Simulation summary

crystal  space group  theory  remark  excess enthalpy over a mechanical mixture of Pca21 AuAsS and Pca21 AuAsSe [meV atom⁻¹]
Au₂As₂SeS  Pc  SevenNet-l3i5 (machine-learned potential)  doubtful: it includes the strain energy of another functional's geometry  1.309